{"compound": "oxygen vacancy near the interface between a HfO2/SiO2 stack and Si0.75Ge0.25(001) strained to the silicon lattice", "system": "0.3 Å into the Si0.75Ge0.25 from interface 1, the upper (001) face of Si0.75Ge0.25 against SiO2, total charge 0, reaction: among the atoms of Si-Si + HCl, a step that breaks Si-Si and O-H and forms Si-H and Si-H", "method": "HSE06", "remark": "one path at one site in one model; a more direct path may be much lower; not checked against measurements", "activation barrier in the forward direction [eV]": 1.95}